Computed values

[r²SCAN+rVV10] CH2-bridged OSG (SiCOH) with CH2 at 25% of the bridging sites (modeled as Si32C16O48H32), reaction Si-O + NH3 → Si-NH2 + H-O of one molecule with one Si-O bond, breaking one 1.62 Å bond, chosen for its low saddle-point energy, between an attacked Si with 4 O ligands and a leaving O linking 2 Si at an angle of 135° (remark: this method missed its lab check on reaction energies; the glass is a bond-switching model): reaction energy (from the free gas and the empty glass, negative if favourable) = 0.31 eV
[r²SCAN+rVV10//rev-vdW-DF2] the reaction CH2NC* + O* → CHNC* + OH* on Ru(0001) (remark: not checked against measurements): reaction energy (each species adsorbed separately) = 0.54 eV
[HSE06-D3(BJ)//r²SCAN+rVV10] amorphous SiO2 with 4.1 OH per 100 Å² of surface, reaction O-[C3H9Si]* + MoF6 → O-MoF5* + [C3H9Si]F at a full inhibitor layer of (dimethylamino)trimethylsilane (bound by SiMe3(NMe2) + H* → SiC3H9* + C2H7N; 2.8 per nm²), less one molecule per cell,, 1.45 nm² periodic slab model (remark: not checked against measurements; one patch of a glass that a learned potential made; the separated products may be too high; the slab has a lower form): reaction energy (from the separated reactants to the separated products) = -0.05 eV
[RPBE//rev-vdW-DF2] reaction cyclo[C(CH2CH3)(SiH2)CHCHCHCH]* → (EtCp)* + SiH2* on Ni/Si-terminated NiSi(010) (axes b < a < c) (remark: not checked against measurements): reaction energy (each species adsorbed separately) = -0.51 eV
[r²SCAN+rVV10] Si30C10O55H30 supercell representing OSG (SiCOH) with 1 terminal methyl per 3 Si, reaction Si-CH3 + H2 → Si-H + CH4 of one molecule with one Si-CH3 bond, single typical site: bond length 1.84 Å, Si under attack with 3 O and 1 C neighbors, departing C with 3 H and 1 Si neighbors and angles to the bond of 111°, 111° and 111° (remark: this method missed its lab check on reaction energies; the glass is a bond-switching model): reaction energy (from the free gas and the empty glass, with the by-product removed to the gas, negative if favourable) = 0.03 eV
[rev-vdW-DF2] dissociation of TaBr3* into TaBr2* and Br* on N-terminated ε-TaN(10-11) (remark: this method puts whole depositions too far uphill): reaction energy (each species adsorbed separately) = -0.34 eV
[rev-vdW-DF2] the reaction CH3NH2* → CH3* + NH2* on Si-terminated ZrSi2(021) (axes c < a < b) (remark: not checked against measurements): reaction energy (each species adsorbed separately) = -1.80 eV
[r²SCAN+rVV10//rev-vdW-DF2] the reaction CH3NH* → CH2NH* + H* on Si-terminated Mo5Si3(110) (remark: not checked against measurements): reaction energy (each species adsorbed separately) = -0.02 eV
[rev-vdW-DF2] the reaction Al(C2H5)I* → AlI* + C2H5* on Al/Sc-terminated Al3Sc(111) (remark: this method puts whole depositions too far uphill): reaction energy (each species adsorbed separately) = 0.34 eV
[r²SCAN+rVV10//rev-vdW-DF2] *NH3 + *Cl → *NH2 + *HCl on Cu(111) (remark: not checked against measurements): reaction energy (each species adsorbed separately) = 1.87 eV
[optB88-vdW//rev-vdW-DF2] COOH* → CO2* + H* on the Al-terminated θ-CuAl2(001) surface (remark: not checked against measurements): reaction energy (each species adsorbed separately) = -0.82 eV
[rev-vdW-DF2//r²SCAN+rVV10] Cl-covered Si(001)-2×1, strained by −1.5% in its plane, reaction Ge (second layer) + Si (top layer) → Ge (top layer) + Si (second layer) (direct exchange between the top two layers; the two bonded atoms swap places directly, with no adatom or vacancy to help), 2.29 nm² cell (remark: not checked against measurements): reaction energy = 0.31 eV
[RPBE//r²SCAN+rVV10] otherwise bare Si(001)-(2×1), reaction CH3* + H* → CH4(g) (recombinative desorption) at the two atoms of one dimer (Si-CH3 and Si-H), 2.36 nm² simulation cell (remark: not checked against measurements): reaction energy (to the separated products) = 1.29 eV
[HSE06-D3(BJ)//r²SCAN+rVV10] amorphous Si3N4 with 4.3 NH2 and 4.3 NH per nm², reaction [C4H10N]H* + HfCp(NMe2)3 → [C4H10N]Hf(C5H5)(NMe2)2* + HNMe2 (HfCp(NMe2)3 = (cyclopentadienyl)tris(dimethylamido)hafnium) at a full inhibitor layer of butylamine (bound by BuNH2 → C4H11N*; 1.7 per nm²), 1.16 nm² cell (remark: not checked against measurements; a product has no bond to the surface, and might desorb; its edge-sharing tetrahedra may be unusually reactive; one patch of a glass that a learned potential made; other bonds change too; the slab has a lower form): reaction energy (from the separated reactants to the adsorbed products) = -0.70 eV, reaction energy (from the separated reactants to the separated products) = -0.40 eV
[RPBE//rev-vdW-DF2] TiCpCl3 dechlorination (TiCpCl3* + AlCl2* → TiCpCl2* + AlCl3*) on the Al termination of γ-TiAl(110) (remark: this method puts whole depositions too far uphill; may include the slab's own magnetism): reaction energy (each species adsorbed separately) = -0.50 eV
[RPBE//rev-vdW-DF2] AlCl2* dissociation to AlCl* + Cl* at the (0001) surface of cobalt (remark: this method puts whole depositions too far uphill): reaction energy (each species adsorbed separately) = -0.20 eV
[RPBE//rev-vdW-DF2] the reaction SiH3SiH2* → SiH3* + SiH2* on Co/Si-terminated CoSi(100) precovered with 12.8 Si per nm², 1.17 nm² cell (remark: not checked against measurements): reaction energy (each species adsorbed separately) = -0.22 eV
[r²SCAN+rVV10//rev-vdW-DF2] the reaction CH2CH(CH2)O* + O* → CH2CH(CH)O* + OH* on Mo(321) (remark: not checked against measurements): reaction energy (each species adsorbed separately) = 0.64 eV
[optB88-vdW//rev-vdW-DF2] splitting of chemisorbed CH3N into adsorbed CH3 and a nitrogen adatom on Si-terminated C54-type TiSi2(111) (remark: not checked against measurements): reaction energy (each species adsorbed separately) = -0.40 eV
[r²SCAN+rVV10//rev-vdW-DF2] elementary step MoO(NH2)Cl2* + H* → MoO(NH2)Cl* + HCl* on β-Mo2N(001) with mixed Mo/N termination (remark: this method puts whole depositions too far uphill): reaction energy (each species adsorbed separately) = 2.31 eV
[r²SCAN+rVV10//rev-vdW-DF2] splitting of chemisorbed Al(C2H5)Br into adsorbed Al(C2H5) and a bromine adatom on Al-terminated Al3Ta(110) (remark: this method puts whole depositions too far uphill): reaction energy (each species adsorbed separately) = 0.46 eV
[RPBE//rev-vdW-DF2] surface reaction CH3CHCHC(a) → CH3CCHC(a) + H(a) on the Si termination of HfSi(210) (unit cell axes b < c < a) (remark: not checked against measurements): reaction energy (each species adsorbed separately) = 0.47 eV
[optB88-vdW//r²SCAN+rVV10] amorphous Si2N2O with 1.7 NH2, 3.4 OH and 3.4 NH per nm², reaction O-H* + SiH3Cl → O-SiH3* + HCl, 1.18 nm² cell (remark: not checked against measurements; its edge-sharing tetrahedra may be unusually reactive; one patch of a glass that a learned potential made; the slab has a lower form): reaction energy (from the separated reactants to the adsorbed products) = -0.45 eV, reaction energy (from the separated reactants to the separated products) = -0.29 eV, desorption energy of the gaseous product = 0.16 eV
[optB88-vdW//rev-vdW-DF2] the reaction PO* → O* + P* on Al/Ni-terminated NiAl(110) (remark: not checked against measurements): reaction energy (each species adsorbed separately) = -0.91 eV